First-principles data

Calculations on the (110) surface of Zr4MnRh3 in P4/mmm (4.6 Å film) with HSE yield a calculated energy band gap of 0.0 eV. With GGA-PBEsol, we obtain for ordered K0.5Li0.5Br (010) in Cmcm (21.7 Å film) a surface energy γ of 0.2 J m-2. Calculations on a Ge_Ga center in hexagonal GaYO3 in P6_3cm (1 in 6) with r²SCAN yield a cell length a of 6.075 angstrom, a lattice parameter c of 11.65 angstrom, a ⟨d_NN⟩ (dopant site, 5-fold coordination) of 1.935 angstrom and a relative change in volume per atom of 0.939 %. Calculations on Ta substituting for Hf in Hf2Zr3Sb3 in P63/mcm (1 in 8) with GGA-PBEsol yield a density of states within about 0.4 eV of the Fermi energy of 0.840 states/eV per atom.